Sn$_3$Se$_4$ [R$\bar{3}$m, #166] was studied in r2SCAN+rVV10, where its a-axis lattice constant equals 4.040 Å, its cell parameter along the c axis equals 39.27 Å, its crystallographic density D$_x$ equals 6.030 g cm⁻³, its average distance from each atom to its closest neighbor equals 2.800 Å and its mean interlayer spacing ⟨d⟩ equals 13.09 Å.

Ba2PdAu3Ga4 [P-4m2] was studied in DFT-r2SCAN, where its a-axis lattice constant equals 4.611 Å and its cell parameter along the c axis equals 10.55 Å.

A tungsten substitutional on gallium in zinc-blende GaN (1 in 16) was studied in DFT-r2SCAN, where its a-axis lattice constant equals 4.530 Å, its ⟨d$_{NN}$⟩ (dopant site, 4-fold coordination) equals 2.011 Å and its volume change per atom equals 2.173 %.

Within DFT-r2SCAN, a tungsten substitutional on lutetium in zircon-type LuVO$_4$ [I4$_1$/amd, #141] (16.7% W) is found to have an a-axis lattice constant of 6.943 Å, a cell parameter along the c axis of 6.217 Å, a ⟨d$_{NN}$⟩ (dopant site, 8-fold coordination) of 2.109 Å and a volume change per atom of -2.045 %.

Within r2SCAN+D3(BJ), a germanium substitutional on tellurium in hexagonal GaTe (1 in 16) is found to have an a-axis lattice constant of 4.080 Å, a cell parameter along the c axis of 16.69 Å, a ⟨d$_{NN}$⟩ (dopant site, 3-fold coordination) of 2.397 Å and a volume change per atom of -1.316 %.

A nitrogen substitutional on oxygen (site 3 of 4) in TiVO$_4$ [P$\bar{1}$, #2] (1 in 24) was studied in DFT-r2SCAN, where its a-axis lattice constant equals 3.731 Å, its cell length b equals 6.345 Å, its cell parameter along the c axis equals 6.446 Å, its ⟨d$_{NN}$⟩ (dopant site, 4-fold coordination) equals 2.060 Å and its volume change per atom equals -0.365 %.

Within DFT-r2SCAN, a selenium substitutional on bromine (2-fold site) in CsBr$_3$ [R$\bar{3}$m, #166] (1 in 24) is found to have an a-axis lattice constant of 6.515 Å, a cell parameter along the c axis of 12.44 Å, a ⟨d$_{NN}$⟩ (dopant site, 2-fold coordination) of 2.555 Å and a volume change per atom of -0.138 %.

MoZn$_6$ [Fm$\bar{3}$m, #225] was studied in DFT-r2SCAN, where its a-axis lattice constant equals 7.632 Å.

A sodium substitutional on calcium in CaLaN$_4$ [C2, #5] (1 in 4) was studied in DFT-r2SCAN, where its a-axis lattice constant equals 6.499 Å, its cell length b equals 4.074 Å, its cell parameter along the c axis equals 6.531 Å, its ⟨d$_{NN}$⟩ (dopant site, 10-fold coordination) equals 2.662 Å and its volume change per atom equals 0.592 %.

KNaTeBr$_6$ [P312, #149] was studied in DFT-r2SCAN, where its a-axis lattice constant equals 7.363 Å, its cell parameter along the c axis equals 7.018 Å, its crystallographic density D$_x$ equals 3.372 g cm⁻³, its average distance from each atom to its closest neighbor equals 2.816 Å and its shortest nearest-neighbor distance equals 2.729 Å.

Within DFT-PBEsol, a germanium substitutional on tin (4-fold site) in SrMg$_2$Sn$_2$ [Cmme, #67] (1 in 12) is found to have an a-axis lattice constant of 6.673 Å, a cell length b of 6.699 Å, a cell parameter along the c axis of 12.08 Å, a ⟨d$_{NN}$⟩ (dopant site, 4-fold coordination) of 2.757 Å and a volume change per atom of -1.181 %.

Within DFT-r2SCAN, a hafnium substitutional on zirconium in ZrMoO$_4$ [I4$_1$/amd, #141] (1 in 4) is found to have an a-axis lattice constant of 5.007 Å, a cell parameter along the c axis of 10.02 Å, a ⟨d$_{NN}$⟩ (dopant site, 8-fold coordination) of 2.179 Å and a volume change per atom of -0.226 %.

Within DFT-r2SCAN, SrTa$_2$Nb$_2$O$_6$ [P4/mmm, #123] is found to have an a-axis lattice constant of 4.161 Å and a cell parameter along the c axis of 8.081 Å.

A tin substitutional on indium in AgInS$_2$ [R3m, #160] (25% Sn) was studied in DFT-PBEsol, where its a-axis lattice constant equals 3.815 Å, its cell parameter along the c axis equals 20.66 Å, its ⟨d$_{NN}$⟩ (dopant site, 7-fold coordination) equals 2.756 Å and its volume change per atom equals 1.580 %.

Cd$_4$Sn$_8$Zn$_4$O$_{15}$N [Cm, #8] was studied in r2SCAN+D3(BJ), where its a-axis lattice constant equals 9.457 Å, its cell length b equals 13.16 Å and its cell parameter along the c axis equals 9.050 Å.

Cd$_3$ZnSSe$_3$ [Pm, #6] was studied in DFT-r2SCAN, where its a-axis lattice constant equals 6.891 Å, its cell length b equals 4.171 Å and its cell parameter along the c axis equals 7.319 Å.

Within DFT-r2SCAN, AgSbSe [Pnma, #62] is found to have an a-axis lattice constant of 12.84 Å, a cell length b of 4.332 Å, a cell parameter along the c axis of 6.363 Å, a crystallographic density D$_x$ of 5.792 g cm⁻³, an average distance from each atom to its closest neighbor of 2.596 Å and a mean Sb–neighbor distance (4 nearest neighbors) of 2.787 Å.

Within DFT-PBEsol, RuRh$_2$Co [P4/mmm, #123] is found to have an a-axis lattice constant of 2.649 Å, a cell parameter along the c axis of 7.288 Å, a crystallographic density D$_x$ of 11.88 g cm⁻³, an average distance from each atom to its closest neighbor of 2.593 Å and a shortest nearest-neighbor distance of 2.574 Å.

Within DFT-HSE06, a lanthanum substitutional on yttrium in Y$_6$MoO$_{12}$ [R$\bar{3}$, #148] (8.33% La) is found to have an a-axis lattice constant of 9.770 Å, a cell parameter along the c axis of 9.363 Å, a ⟨d$_{NN}$⟩ (dopant site, 7-fold coordination) of 2.442 Å and a volume change per atom of 1.588 %.

A cobalt substitutional on platinum in half-Heusler CePtBi (1 in 8) was studied in DFT-PBEsol, where its a-axis lattice constant equals 6.722 Å, its ⟨d$_{NN}$⟩ (dopant site, 8-fold coordination) equals 2.833 Å and its volume change per atom equals -1.779 %.

An arsenic substitutional on germanium in Mn$_3$Cu$_4$Ge$_2$ [P$\bar{6}$2m, #189] (1 in 6) was studied in DFT-PBEsol, where its a-axis lattice constant equals 6.912 Å, its cell parameter along the c axis equals 2.722 Å, its ⟨d$_{NN}$⟩ (dopant site, 11-fold coordination) equals 2.584 Å and its volume change per atom equals 0.638 %.

Within DFT-r2SCAN, a palladium substitutional on silicon in FeSi-type RuSi (6.25% Pd) is found to have an a-axis lattice constant of 4.717 Å, a ⟨d$_{NN}$⟩ (dopant site, 13-fold coordination) of 2.724 Å and a volume change per atom of 0.800 %.

Within DFT-PBEsol, an iron substitutional on titanium in Hf$_3$Zr$_2$Ti$_2$N$_7$ [C2/m, #12] (16.7% Fe) is found to have an a-axis lattice constant of 9.944 Å, a cell length b of 4.457 Å, a cell parameter along the c axis of 7.024 Å, a ⟨d$_{NN}$⟩ (dopant site, 6-fold coordination) of 2.271 Å and a volume change per atom of 0.099 %.

Within DFT-r2SCAN, TiNb3Co7Cu [Cm] is found to have an a-axis lattice constant of 8.202 Å, a cell length b of 4.736 Å and a cell parameter along the c axis of 8.144 Å.

Within DFT-r2SCAN, Sb substituting for S in Ag2SO3 [P21/c] (1 in 8) is found to have an a-axis lattice constant of 4.607 Å, a cell length b of 7.978 Å, a cell parameter along the c axis of 10.43 Å, a ⟨d$_{NN}$⟩ (dopant site, 3-fold coordination) of 1.934 Å and a volume change per atom of 1.327 %.

Within DFT-r2SCAN, Ga$_2$Te$_5$ [I4/m, #87] is found to have an a-axis lattice constant of 8.141 Å and a cell parameter along the c axis of 6.916 Å. As measured, it has a = 7.913, c = 6.848 Å (tetragonal).

Within DFT-r2SCAN, TiTaMoRu [F$\bar{4}$3m, #216] is found to have an a-axis lattice constant of 6.289 Å.

V substituting for Ni in L10 NiFe [P4/mmm] (6.25% V) was studied in DFT-r2SCAN (remark: doubtful), where its a-axis lattice constant equals 2.523 Å, its cell parameter along the c axis equals 3.536 Å, its ⟨d$_{NN}$⟩ (dopant site, 12-fold coordination) equals 2.553 Å and its volume change per atom equals 0.929 %.

Within DFT-HSE06, CdZn$_5$Te$_6$ [R3, #146] is found to have an a-axis lattice constant of 7.599 Å and a cell parameter along the c axis of 21.60 Å.

Within DFT-PBEsol, a chlorine substitutional on oxygen (site 2 of 4) in Sc$_3$AlO$_6$ [Cmc2$_1$, #36] (1 in 24) is found to have an a-axis lattice constant of 8.315 Å, a cell length b of 10.47 Å, a cell parameter along the c axis of 5.099 Å, an average distance from the dopant site to its nearest neighbor of 2.214 Å and a volume change per atom of 3.438 %.

CrPt [P4/mmm] was studied in DFT-PBEsol (remark: not the ground state), where its a-axis lattice constant equals 2.631 Å, its cell parameter along the c axis equals 3.805 Å, its crystallographic density D$_x$ equals 15.57 g cm⁻³, its average distance from each atom to its closest neighbor equals 2.631 Å and its shortest nearest-neighbor distance equals 2.631 Å.

Within DFT-PBEsol, a zinc substitutional on gallium in InGaAsSb [P3m1, #156] (1 in 9) is found to have an a-axis lattice constant of 4.289 Å, a cell parameter along the c axis of 7.101 Å, a ⟨d$_{NN}$⟩ (dopant site, 4-fold coordination) of 2.563 Å and a volume change per atom of -0.538 %.